Relaxed structures from a DFT study of EtOH adsorbed on GaAs(110), with one OH on each top Ga and one H on each top As

They can include metastable forms and reference structures, such as a clean host or a free molecule. Learned potentials proposed many of the starting structures, and made any amorphous part.

A slab (As30C2Ga30H30O13), relaxed in r2SCAN+rVV10 with the first 42 atoms held:
105
Lattice="11.9803 0 0 0 11.2952 0 0 0 33" pbc="T T F"
H 0.693 4.458 5.005
H 4.683 4.457 5.003
H 8.671 4.458 5
H 0.688 10.106 5.002
H 4.677 10.106 5
H 8.676 10.107 5.001
O 3.862 4.509 5.504
O 7.853 4.507 5.505
O 11.853 4.505 5.507
O 3.858 10.156 5.505
O 7.857 10.155 5.505
O 11.848 10.156 5.504
H 2.028 2.266 5.864
H 6.022 2.264 5.863
H 10.014 2.266 5.864
H 2.027 7.912 5.863
H 6.022 7.912 5.863
H 10.016 7.911 5.863
Ga 0.007 5.607 6.942
Ga 4 5.609 6.94
Ga 7.993 5.608 6.941
Ga 0.006 11.257 6.94
Ga 3.999 11.257 6.94
Ga 7.994 11.256 6.94
As 2.003 1.36 7.065
As 5.997 1.359 7.064
As 9.991 1.36 7.066
As 2.004 7.007 7.065
As 5.997 7.007 7.065
As 9.991 7.006 7.065
Ga 1.995 2.848 9.015
Ga 5.989 2.847 9.014
Ga 9.982 2.848 9.015
As 0 4.254 8.992
As 3.993 4.253 8.988
As 7.986 4.253 8.988
Ga 1.995 8.495 9.015
Ga 5.989 8.495 9.014
Ga 9.983 8.493 9.014
As -0.001 9.901 8.988
As 3.993 9.901 8.988
As 7.987 9.9 8.988
Ga 3.982 0.002 10.993
Ga 7.995 0.015 10.982
As 1.991 1.415 10.984
As 5.987 1.413 10.993
As 9.993 1.418 10.994
Ga 7.988 5.648 10.996
Ga 11.979 5.649 10.998
Ga 3.993 5.651 10.993
As 1.996 7.063 11.001
As 5.991 7.066 10.986
As 9.983 7.063 10.995
Ga 0.002 11.282 11.004
Ga 5.992 8.553 12.92
Ga 1.988 2.847 12.955
Ga 5.992 2.84 12.974
Ga 9.992 2.846 12.976
As 3.996 4.247 12.995
As 7.988 4.249 13.004
As 0.001 4.259 13.003
Ga 1.999 8.453 13.012
Ga 9.977 8.483 12.981
As 0.004 9.876 13.014
As 3.972 9.907 13.004
As 8.002 9.921 12.984
As 5.99 1.349 14.923
As 1.988 1.384 14.902
As 9.992 1.357 14.927
As 9.979 6.994 14.935
As 6.006 7.09 14.854
Ga 4.07 5.637 15.015
Ga 7.948 5.639 15.029
As 2 6.938 14.977
Ga 0.015 11.259 15.043
Ga 3.969 11.278 15.048
Ga 7.992 11.256 15.044
Ga 11.947 5.556 15.099
H 1.973 2.34 16.076
H 6.012 2.258 16.122
H 10.042 2.272 16.122
H 9.991 7.902 16.135
H 6.027 7.965 16.078
H 2.047 7.861 16.166
O 11.663 4.466 16.499
O 4.309 4.577 16.492
O 7.561 4.613 16.485
O 7.859 10.143 16.471
O 3.77 10.227 16.516
O 11.897 10.199 16.512
H 5.237 4.563 16.765
H 0.771 10.111 16.948
H 0.501 4.199 16.957
H 8.337 4.371 17.001
H 4.606 10.045 16.958
H 8.677 10.093 16.975
H 2.981 3.995 17.351
O 2.111 3.649 17.662
H 0.521 1.557 18.07
H 2.997 1.849 18.201
C 2.321 2.61 18.617
C 0.984 1.995 18.957
H 0.307 2.753 19.355
H 2.797 3.023 19.514
H 1.103 1.207 19.702

A slab (As30C2Ga30H30O13), relaxed in r2SCAN+rVV10 with the first 42 atoms held:
105
Lattice="11.9803 0 0 0 11.2952 0 0 0 33" pbc="T T F"
H 0.693 4.458 5.005
H 4.683 4.457 5.003
H 8.671 4.458 5
H 0.688 10.106 5.002
H 4.677 10.106 5
H 8.676 10.107 5.001
O 3.862 4.509 5.504
O 7.853 4.507 5.505
O 11.853 4.505 5.507
O 3.858 10.156 5.505
O 7.857 10.155 5.505
O 11.848 10.156 5.504
H 2.028 2.266 5.864
H 6.022 2.264 5.863
H 10.014 2.266 5.864
H 2.027 7.912 5.863
H 6.022 7.912 5.863
H 10.016 7.911 5.863
Ga 0.007 5.607 6.942
Ga 4 5.609 6.94
Ga 7.993 5.608 6.941
Ga 0.006 11.257 6.94
Ga 3.999 11.257 6.94
Ga 7.994 11.256 6.94
As 2.003 1.36 7.065
As 5.997 1.359 7.064
As 9.991 1.36 7.066
As 2.004 7.007 7.065
As 5.997 7.007 7.065
As 9.991 7.006 7.065
Ga 1.995 2.848 9.015
Ga 5.989 2.847 9.014
Ga 9.982 2.848 9.015
As 0 4.254 8.992
As 3.993 4.253 8.988
As 7.986 4.253 8.988
Ga 1.995 8.495 9.015
Ga 5.989 8.495 9.014
Ga 9.983 8.493 9.014
As -0.001 9.901 8.988
As 3.993 9.901 8.988
As 7.987 9.9 8.988
Ga 7.99 0.018 10.981
As 2.013 1.391 10.964
As 5.968 1.389 10.973
As 9.992 1.413 10.99
Ga 0.005 5.667 10.99
Ga 3.994 5.668 10.975
Ga 7.977 5.655 10.996
As 2.006 7.081 11.014
As 5.982 7.083 10.997
As 9.979 7.059 10.991
Ga 0.007 11.287 11.002
Ga 3.983 11.215 11.062
Ga 2.003 2.843 12.903
Ga 5.981 2.824 12.93
Ga 5.871 8.639 12.891
Ga 9.979 2.824 12.976
As 4 4.246 12.977
As 7.982 4.238 13.003
As 11.977 4.234 12.977
Ga 2.128 8.548 12.984
Ga 9.98 8.486 12.967
As 0.029 9.844 12.986
As 7.977 9.886 12.957
As 3.979 10.108 13.226
As 5.988 7.13 14.805
As 9.979 1.288 14.907
As 1.869 1.522 14.95
As 2.039 6.963 14.929
As 9.991 6.979 14.923
As 6.063 1.465 14.981
Ga 0.02 5.571 15.01
Ga 4.09 5.627 14.996
Ga 7.916 5.678 14.993
Ga 0.032 11.199 15.006
Ga 7.952 11.193 15.008
H 6.549 2.519 15.95
H 1.346 2.593 15.883
Ga 3.945 0.886 16.009
H 10.019 2.182 16.122
H 10.015 7.886 16.126
H 6.002 7.959 16.062
H 2.044 7.833 16.161
O 11.949 4.42 16.432
O 4.491 4.595 16.498
O 7.458 4.764 16.52
O 7.806 10.136 16.479
O 0.044 10.175 16.505
H 5.45 4.669 16.663
H 8.169 4.246 16.911
H 0.929 10.146 16.888
H 4.168 3.263 17.012
H 8.638 10.059 16.956
O 3.681 10.694 16.993
H 4.502 10.226 17.178
H 0.002 4.888 17.272
O 4.011 2.31 17.404
H 2.094 2.806 18.036
C 3.009 2.364 18.446
H 2.803 1.328 18.717
H 3.758 4.185 19.312
C 3.528 3.163 19.616
H 4.432 2.708 20.023
H 2.774 3.2 20.404

A slab (As30C2Ga30H30O13), relaxed in r2SCAN+rVV10 with the first 42 atoms held:
105
Lattice="11.9803 0 0 0 11.2952 0 0 0 33" pbc="T T F"
H 0.693 4.458 5.005
H 4.683 4.457 5.003
H 8.671 4.458 5
H 0.688 10.106 5.002
H 4.677 10.106 5
H 8.676 10.107 5.001
O 3.862 4.509 5.504
O 7.853 4.507 5.505
O 11.853 4.505 5.507
O 3.858 10.156 5.505
O 7.857 10.155 5.505
O 11.848 10.156 5.504
H 2.028 2.266 5.864
H 6.022 2.264 5.863
H 10.014 2.266 5.864
H 2.027 7.912 5.863
H 6.022 7.912 5.863
H 10.016 7.911 5.863
Ga 0.007 5.607 6.942
Ga 4 5.609 6.94
Ga 7.993 5.608 6.941
Ga 0.006 11.257 6.94
Ga 3.999 11.257 6.94
Ga 7.994 11.256 6.94
As 2.003 1.36 7.065
As 5.997 1.359 7.064
As 9.991 1.36 7.066
As 2.004 7.007 7.065
As 5.997 7.007 7.065
As 9.991 7.006 7.065
Ga 1.995 2.848 9.015
Ga 5.989 2.847 9.014
Ga 9.982 2.848 9.015
As 0 4.254 8.992
As 3.993 4.253 8.988
As 7.986 4.253 8.988
Ga 1.995 8.495 9.015
Ga 5.989 8.495 9.014
Ga 9.983 8.493 9.014
As -0.001 9.901 8.988
As 3.993 9.901 8.988
As 7.987 9.9 8.988
Ga 3.979 0.009 10.988
Ga 7.996 0.016 10.982
As 1.99 1.424 11
As 5.987 1.415 10.993
As 9.992 1.421 10.993
Ga 0.002 5.647 10.996
Ga 3.991 5.646 10.995
Ga 7.987 5.648 10.994
As 1.997 7.06 10.996
As 5.99 7.064 10.986
As 9.984 7.06 10.994
Ga 0.003 11.287 11.001
Ga 5.993 8.556 12.915
Ga 1.989 2.843 12.993
Ga 5.992 2.844 12.974
Ga 9.992 2.852 12.973
As 3.995 4.248 13.003
As 0.003 4.261 13.005
As 7.987 4.253 13.003
Ga 1.998 8.453 13.002
Ga 9.973 8.481 12.979
As 0.002 9.871 13.002
As 3.971 9.905 12.987
As 8.003 9.924 12.983
As 1.997 1.343 14.939
As 5.992 1.348 14.919
As 9.999 1.361 14.916
As 9.973 6.995 14.938
As 6.005 7.105 14.854
Ga 7.938 5.646 15.027
Ga 4.07 5.656 15.012
As 2 6.954 14.969
Ga 0.004 11.235 15.037
Ga 3.996 11.241 15.044
Ga 7.998 11.263 15.043
Ga 11.948 5.569 15.091
H 6.003 2.251 16.122
H 10.057 2.27 16.116
H 2.047 7.891 16.145
H 9.99 7.907 16.134
H 6.02 7.982 16.074
H 1.981 2.211 16.172
O 11.702 4.467 16.488
O 4.307 4.598 16.49
O 7.532 4.62 16.479
O 3.893 10.117 16.465
O 11.823 10.122 16.464
O 7.877 10.169 16.485
H 5.242 4.542 16.735
H 0.568 4.218 16.915
H 8.72 10.08 16.942
H 8.303 4.334 16.98
H 0.625 10.127 17.024
H 4.702 10.116 16.986
H 2.955 4.1 17.359
O 2.094 3.856 17.773
H 1.121 6.32 18.345
H 2.892 6.374 18.438
C 1.988 6.006 18.929
C 2.024 4.495 19.048
H 1.113 4.124 19.523
H 2.873 4.176 19.664
H 1.925 6.469 19.916
